Calculations on La5LuIn2 (space group I4/mmm) with r²SCAN yield a formation energy of -0.35 eV per atom.

With r²SCAN, we obtain for Cs8Hf4AsF21 (space group C2/m) a formation energy of -3.46 eV per atom.

Calculations on KGaSe<sub>2</sub> (space group No. 15) with r²SCAN+rVV10 yield a formation energy of -1.08 eV per atom.

With GGA-PBEsol, we obtain for Li<sub>2</sub>TbGa (space group No. 225) a formation energy of -0.28 eV per atom.

With r²SCAN, we obtain for Nb5B3C (space group Cmcm) a formation energy of -0.66 eV per atom.

Calculations on TlI (space group No. 63) with r²SCAN yield a formation energy of -0.76 eV per atom. When TlI (Cmcm) is measured, the formation enthalpy is -123.8 kJ/mol (298 K).

Calculations on Sr<sub>5</sub>Cd<sub>2</sub>Se<sub>7</sub> (space group No. 12) with r²SCAN+rVV10 yield a formation energy of -1.85 eV per atom.

Calculations on Na<sub>2</sub>PdBr<sub>6</sub> (space group No. 162) with r²SCAN+rVV10 yield a formation energy of -0.85 eV per atom.

Calculations on alpha-PbF<sub>2</sub> (space group No. 62) with r²SCAN yield a formation energy of -2.56 eV per atom. Experiment gives it a formation enthalpy of -664 kJ/mol (orthorhombic).

With HSE, we obtain for Li<sub>3</sub>FeF<sub>6</sub> (space group No. 148) a formation energy of -2.92 eV per atom.

With HSE, we obtain for Li<sub>2</sub>Ti<sub>6</sub>O<sub>13</sub> (space group No. 12) a formation energy of -3.06 eV per atom.

With r²SCAN+rVV10, we obtain for MoO<sub>3</sub> (space group No. 197) a formation energy of -2.09 eV per atom. Measurements on MoO3 (molybdite, Pnma) find a formation enthalpy of -745.2 kJ/mol (298 K).